DFT results

compound & method & remark & result \\
\hline
Cd (0001)/YVO4 (110) (zircon structure) & r2SCAN+rVV10 & this method failed a lab check: a work of adhesion's change between two substrates & interfacial cleavage energy 0.440 J/m2; effective work of adhesion min(W_sep, 2γ_metal) 0.443 J/m2; contact angle 92.1 ° \\
Cmcm Pd3S(111) on R-3m PdCoO2(01-12) & r2SCAN+rVV10 & - & work of separation (WoS) 1.81 J/m2; shortest interatomic distance across the interface 2.04 Å; Φ(Pd3S) − Φ(PdCoO2) -0.333 eV \\
tetragonal Ti4O5 (101) on hexagonal Ru (10-11), coincidence cell 2 & r2SCAN+rVV10 & - & work of separation (WoS) 4.45 J/m2; shortest interatomic distance across the interface 2.42 Å; Φ(Ti4O5) − Φ(Ru) -1.51 eV \\
hcp Os (10-10) on tetragonal Sr4As2O (110) & r2SCAN+rVV10 & this method failed a lab check: work of separation & work of separation (WoS) 1.71 J/m2 \\
cubic YN (100) on TiO2 (100) (P4_2/mnm) & r2SCAN+rVV10 & - & work of separation (WoS) 0.748 J/m2; shortest interatomic distance across the interface 2.36 Å; interface dipole Δ -1.96 eV \\
hexagonal BN (0001) on tetragonal PrOI (001) & r2SCAN+rVV10 & - & work of separation (WoS) 0.259 J/m2; shortest interatomic distance across the interface 3.66 Å; interface dipole Δ -0.103 eV \\
orthorhombic Mg2SiO4 (100) on cubic MgAl2O4 (111) & r2SCAN+rVV10 & - & work of separation (WoS) 3.05 J/m2; shortest interatomic distance across the interface 1.86 Å; interface dipole Δ -0.129 eV \\
orthorhombic Pd3Te2 (010) on tetragonal PbTiO3 (100) & r2SCAN+rVV10 & this method failed a lab check: work of separation & work of separation (WoS) 0.952 J/m2 \\